{"formula": "zinc-blende ZnS(110) with as many H2S as top-layer Zn, one in three dissociated to SH and H", "case": "surface S atom (bonded to 2 H; donating an H bond to S; 1.6 Å above the adsorbate-free surface's top heavy atom) beside reacted aniline (bonded to the surface, from which H2S came loose), adsorbed at a surface density of 0.82 × 10¹⁴ per cm²", "xc": "r2SCAN on r2SCAN+rVV10 geometries", "remark": "the surface is metastable, as it has a lower form; other products may be lower", "ground-state q_Bader(S) [e]": -0.01, "Q_Bader of S (final state, incl. core-hole charge) [e]": -0.06}